Calculations on zinc blende ZnO with Ti on 4.17% of the cation sites and compensating vacancies on 4.17% of the cation sites (stress-free, one quasi-random Zn44Ti2O48 cell) with LDA (remark: not checked against measurements) yield a lattice constant a of 4.495 Å.

With LDA, we obtain for Cd-doped rock-salt MgO (2 Cd replacing Mg in 16 formula units) (one quasi-random cell, stress-free, space group Fmmm, pseudocubic axes a ≤ b ≤ c) (remark: not checked against measurements) a lattice constant a of 4.239 Å, a lattice constant b of 4.239 Å, a lattice constant c of 4.239 Å, a volume per formula unit of 19.04 Å³ and a largest deviation of a cell angle from 90° of 0.2 degrees.

With r²SCAN+rVV10, we obtain for layered hexagonal (held flat) GaN with Zn on 16.7% of the cation sites and Zr on 16.7% of the cation sites (clamped to the wurtzite phase's (0001) plane at 0% biaxial strain, one quasi-random Ga32Zn8Zr8N48 cell) (remark: not checked against measurements) a lattice constant a of 3.267 Å and a lattice constant c of 5.008 Å.

With r²SCAN+rVV10, we obtain for Al0.67Sc0.33N in the zinc blende structure with silicon occupying 8.33% of the cation sites and carbon 8.33% of the anion sites (relaxed lattice parameters and positions (zero stress), one Al28Sc16Si4C4N44 SQS, no configurational averaging) (remark: not checked against measurements) a lattice constant a of 4.529 Å.

With LDA, we obtain for zinc blende Al0.75Sc0.25N with As on 2.08% of the anion sites (stress-free, one quasi-random Al36Sc12N47As cell) (remark: not checked against measurements) a lattice constant a of 4.481 Å.

Calculations on rock salt AlN with Be on 8.33% of the cation sites and Hf on 8.33% of the cation sites (stress-free, one quasi-random Al40Be4Hf4N48 cell) with LDA (remark: not checked against measurements) yield a lattice constant a of 4.062 Å.

With LDA, we obtain for AlN:Zn,Ti (16.7 and 16.7 cat%, respectively), layered hexagonal structure with the layers fixed flat (wz (0001) in-plane lattice, ε_∥ = -3%, 1 SQS, Al32Zn8Ti8N48) (remark: not checked against measurements) a lattice constant a of 3.048 Å and a lattice constant c of 4.672 Å.

Calculations on layered hexagonal AlN held planar, containing substitutional oxygen on 6.25% of anion sites compensated by vacancies on 2.08% of cation sites (clamped to the wurtzite phase's (0001) plane at -2% biaxial strain, Al47N45O3 cell) with r²SCAN+rVV10 (remark: not checked against measurements) yield a lattice constant a of 3.042 Å and a lattice constant c of 4.498 Å.

Calculations on polar orthorhombic (Pca21) Hf0.25Zr0.75O2 with Ga on 6.25% of the cation sites and compensating vacancies on 1.56% of the O sites (stress-free, one quasi-random Zr23Hf7Ga2O63 cell) with r²SCAN+rVV10 (remark: not checked against measurements) yield a lattice constant a of 5.252 Å, a lattice constant b of 5.040 Å and a lattice constant c of 5.070 Å.

Calculations on perovskite BaTiO3 with 1 Ga for Ti and 1 interstitial H in 8 formula units (lowest arrangement found, stress-free, space group P1, pseudocubic axes a ≤ b ≤ c) with LDA (remark: not checked against measurements) yield a lattice constant a of 3.926 Å, a lattice constant b of 3.961 Å, a lattice constant c of 3.982 Å, a volume per formula unit of 61.92 Å³, a mean bond angle at the anions that join octahedra of 174.7 degrees and a largest deviation of a cell angle from 90° of 0.5 degrees.

Calculations on InLu2Ni2 (Cmmm) (with lattice parameters ordered a < b) with PBEsol yield a lattice constant a of 3.8088 Å, a lattice constant b of 13.8355 Å and a lattice constant c of 3.5339 Å.

Calculations on wurtzite GaN co-doped with Zn (12.5% of cation sites) and Ge (12.5% of cation sites) (relaxed lattice parameters and positions (zero stress), one Ga36Zn6Ge6N48 SQS, no configurational averaging) with PBEsol (remark: not checked against measurements) yield a lattice constant a of 3.186 Å and a lattice constant c of 5.194 Å.

Calculations on GaN:Be,Zr (25 and 25 cat%, respectively), layered hexagonal structure with the layers fixed flat (relaxed lattice parameters and positions (zero stress), one Ga24Be12Zr12N48 SQS, no configurational averaging) with PBEsol (remark: not checked against measurements) yield a lattice constant a of 3.321 Å and a lattice constant c of 4.706 Å.

With r²SCAN, we obtain for zinc blende AlN with Ca on 6.25% of the cation sites and compensating vacancies on 2.08% of the N sites (stress-free, one quasi-random Al45Ca3N47 cell) (remark: not checked against measurements) a lattice constant a of 4.421 Å.

Calculations on GaN:Mg,Ge (12.5 and 12.5 cat%, respectively), layered hexagonal structure with the layers fixed flat (relaxed lattice parameters and positions (zero stress), one Ga36Mg6Ge6N48 SQS, no configurational averaging) with LDA (remark: not checked against measurements) yield a lattice constant a of 3.311 Å and a lattice constant c of 4.570 Å.

With r²SCAN, we obtain for layered hexagonal (held flat) GaN with Li on 4.17% of the cation sites and Ta on 4.17% of the cation sites (stress-free, one quasi-random Ga44Li2Ta2N48 cell) (remark: not checked against measurements) a lattice constant a of 3.313 Å and a lattice constant c of 4.738 Å.